With r²SCAN+rVV10, we obtain for C6H12PN3 (R3m) a formation energy relative to the convex hull of 231 meV atom⁻¹, a crystal binding energy relative to isolated atoms of 4.24 eV/atom and a density of 1.50 g/cm^3.